Calculated properties

1. K2AgMg4Ga4NOF24 (Pm), start: HSE06: derived from G₀W₀@HSE06 one-shot GW bandgap correction ΔEg on top of HSE06 3.68 eV
2. La2ReO5 (I4/m), spin polarization neglected: DFT-r2SCAN calculated Eg 1.30 eV
3. RhVTe2 (P-3m1): r2SCAN+rVV10 crystal density 8.16 g/cc, energy above the convex hull of competing phases 158 meV atom⁻¹, cohesive energy 4.29 eV/atom, DOS at the Fermi level 0.71 per eV per atom
4. ScFe4Be8 (I4/mmm): DFT-r2SCAN maximum local magnetic moment 2.29 μ_B, magnetisation μ0M 0.72 T, magnitude of the spin polarisation P at the Fermi energy 13 %, energy of the lowest non-ferromagnetic order relative to the ferromagnetic state 41 meV per magnetic atom
5. Ni3Pd2Cu3 (P4mm), double counting: fixed, bands: r2scan, kelvin: 600: r2SCAN+DMFT at 600 K with a fixed double counting, paramagnetic gap in the paramagnetic DMFT spectral function 0.0 eV, largest dynamically screened local magnetic moment along a single axis in the paramagnetic phase (DMFT) 0.35 μ_B, maximum DMFT instantaneous local moment √⟨m_z²⟩ 1.00 μ_B
6. Cd4TeSe3 (Cm): r2SCAN+rVV10 heat of formation -0.66 eV/atom
7. Hg2Zn3Te5 (Cmc2_1): r2SCAN+rVV10 net magnetic moment μ 0.00 μB per atom
8. ZnCrO3 (P-1): r2SCAN+U incompressibility 177 GPa
9. Nb12B2N5 (Cm), spin polarization neglected: DFT-r2SCAN shear elastic modulus 127 GPa, Young modulus 328 GPa
10. MoPdAg2 (C2/m): DFT-r2SCAN net magnetic moment μ 0.00 μB per atom
11. Na7GaCr10O20 (R3m): r2SCAN+U maximum local magnetic moment 2.45 μ_B, magnetisation μ0M 0.00 T, energy of the lowest non-ferromagnetic order relative to the ferromagnetic state -27.4 meV per magnetic atom
12. Y2TaO5 (P-1): DFT-r2SCAN atomic volume 14.2 Å³/atom
13. Ru2O5 (Cmmm), double counting: following, bands: r2scan, kelvin: 600: r2SCAN+DMFT at 600 K DMFT magnetic-ion character of the band-edge states (lesser of the two edge values, 0 if there is no gap or a broad band defines it) 0.00 %
14. NaAl(CO3)2·10H2O (P-1): r2SCAN+rVV10 crystal density 1.85 g/cc, cohesive energy 4.13 eV/atom
15. NaLiHgGe (Pnma), start: HSE06: G₀W₀@HSE06 with spin-orbit coupling energy margin of the topological classification (G0W0) 0.43 eV, E_inv (G0W0, negative for inverted bands) 0.43 eV, lasting inversion energy from one-shot GW 0.43 eV
16. Mn4PdPt3 (I4/mmm): DFT-r2SCAN net magnetic moment μ 0.00 μB per atom
17. NiAlAsSe (R-3m): r2SCAN+rVV10 crystal density 5.33 g/cc, energy above the convex hull of competing phases 51 meV atom⁻¹, cohesive energy 4.21 eV/atom, DOS at the Fermi level 0.30 per eV per atom
18. NaV3S6 (P-1): DFT-r2SCAN net magnetic moment μ 0.00 μB per atom
19. La4CuMn3P3O4Te (P4/nmm): DFT-r2SCAN atomic volume 18.9 Å³/atom
20. Ga2N (I-42d): DFT-r2SCAN net magnetic moment μ 0.00 μB per atom
21. TiNb2O5 (P-1): r2SCAN+U maximum local magnetic moment 0.60 μ_B, magnetisation μ0M 0.00 T, energy of the lowest non-ferromagnetic order relative to the ferromagnetic state -3 meV per magnetic atom
22. MgCoSb2 (P-3m1): r2SCAN+rVV10 calculated Eg 0.00 eV
23. SrCuScF6 (P4mm): DFT-r2SCAN (remark: the magnetic order is undecided) net magnetic moment μ 0.04 μB per atom
24. Cu2BeO3 (Cmc2_1): r2SCAN+U (remark: not an altermagnet) transport spin polarization for the optimal current direction 0.00 %, largest altermagnetic splitting between spin-up and spin-down bands 0.00 eV, average altermagnetic spin splitting 0.000 eV